formula & space group & case & functional & remark & ∫(ρ↑ − ρ↓) dV over the atom's Voronoi cell [electrons] \\
\hline
4H-SiC & - & (N$_{\mathrm{i}}$–O$_{\mathrm{i}}$) defect complex, 4H polytype, charge +2, spin 1/2, about Cs symmetry, nucleus: Si with 4 C at 1.86 to 1.97 Å, 2.81 Å from the atom with the most spin, mean of 2 alike & r²SCAN on HSE06 geometries & - & 0.041 \\
diamond cubic Si & Fd-3m & interstitial B, charge 0, spin 1/2, about Cs symmetry, nucleus: Si with 4 Si at 2.35 to 2.36 Å, 5.61 Å from the atom with the most spin, mean of 2 alike & PBEsol on HSE06 geometries & this charge is never the stable one & 0.020 \\